[SCAN] RuIrSi4 in R-3m, on the lattice of RuCoSi4: average DOS within approximately ±0.2 eV of the Fermi level = 0.351 states/eV per atom
[PBEsol] hexagonal YSb2 in P6/mmm, #191 (remark: doubtful): average DOS within approximately ±0.2 eV of the Fermi level = 0.755 states/eV per atom, Fermi-surface average of vF = 5.922 10⁵ m/s